Task: estimate the DFT-HSE06 result for the complex formed by a Mg-on-Al substitution and a Mg-on-Al substitution (MgAl–MgAl) in θ-Al2O3 in C2/m, no. 12 (charge 0, spin 1, on the Al site with 6 O at a mean 1.93 Å and the Al site with 6 O at a mean 1.93 Å, about Ci symmetry, nucleus: Al with 6 O at 1.87 to 1.96 Å, 1.96 Å from the atom with the most spin, mean of 2 alike).
Answer: quadrupole coupling constant CQ(²⁷Al) 5.05 MHz, asymmetry parameter η 0.60, Voronoi atomic spin population ρ -0.006 electrons, integrated s spin density inside the atomic PAW sphere -0.002 electrons, local p-channel spin population (PAW-sphere projection) -0.003 electrons and atomic d spin population ρd (PAW sphere) -0.001 electrons

Q: What does PBEsol on HSE06 geometries give for Ag on Al's site in wurtzite AlN in P63mc (charge -1, spin 1/2, about C3v symmetry, nucleus: Al with 4 N at 1.84 to 1.91 Å, 4.97 Å from the atom with the most spin, mean of 3 alike)?
A: The quadrupole coupling constant CQ(²⁷Al) is -3.27 MHz and the Voronoi atomic spin population ρ is 0.005 electrons.